Simulation summary

crystal	case	functional	shortest W-F distance (center to ligand) [Å]	longest W-F distance (center to ligand) [Å]	W-S distance [Å]	smallest F-W-F angle [degrees]	largest F-W-F angle [degrees]	smallest F-W-S angle [degrees]
gaseous WF5(SMe)⁻	doublet, anion of: pentafluoro(methanethiolato)tungsten	ωB97X-D3(BJ)	1.902	1.941	2.360	88	177	91